crystal & symmetry & functional & result \\
\hline
Y-Rh-In-Al compound Y$_{2}$Rh$_{5}$InAl$_{2}$ & P4/mbm, No. 127 & DFT-r2SCAN & calculated electronic band gap 0.00 eV \\
BaCu3In2 & Cmcm & DFT-r2SCAN & real part of the dielectric constant at a wavelength of 633 nm -8.4; ε″(633 nm) 18 \\
Ca$_{4}$SiSb & P4/mmm, No. 123 & DFT-r2SCAN & average atomic basin volume of calcium from Bader analysis 17.3 Å^3; average atomic basin volume of silicon from Bader analysis 59.7 Å^3; average atomic basin volume of antimony from Bader analysis 63.0 Å^3 \\
calcium antimonide Ca$_{5}$Sb$_{4}$ & Cmce, No. 64 & r²SCAN+rVV10 & calculated electronic band gap 0.06 eV \\
nickel palladium telluride NiPd$_{2}$Te$_{4}$ & C2/m, No. 12 & DFT-r2SCAN & calculated band gap in the presence of spin-orbit coupling 0.00 eV \\
hexagonal antiperovskite BiBa$_{3}$N & - & r²SCAN+rVV10 & zz component of the Ba electric-field-gradient tensor in its principal axis system 6.98 ×10²¹ V/m²; electric field gradient asymmetry η at the barium nucleus 0.64; absolute value of eQV_zz/h at the barium nucleus 39.8 MHz; highest Ba NQR frequency 21.2 MHz; zz component of the Bi electric-field-gradient tensor in its principal axis system 8.23 ×10²¹ V/m²; electric field gradient asymmetry η at the bismuth nucleus 0.00 \\
cesium potassium iron oxide Cs$_{2}$K$_{4}$Fe$_{2}$O$_{5}$ & C2/m, No. 12 & r²SCAN+U & stiffness matrix element C$_{44}$ 10.8 GPa; stiffness matrix element C$_{55}$ 24.4 GPa; stiffness matrix element C$_{66}$ 16.4 GPa; stiffness matrix element C$_{15}$ 7.7 GPa; stiffness matrix element C$_{25}$ 0.8 GPa; stiffness matrix element C$_{35}$ 2.8 GPa \\
Ba-Sr-In compound Ba$_{5}$Sr$_{4}$In$_{4}$ & Cm, No. 8 & DFT-r2SCAN & atomic volume 44.1 Å^3/atom \\